First-principles data

We ran r2SCAN meta-GGA on a neutral Co vacancy in HfTiIr2Co2Zn2 (P-4m2) (32-atom cell) and found that its mean outward relaxation of the nearest neighbours around the defect is -0.014 angstrom and its maximum change in position of a host atom is 0.079 angstrom.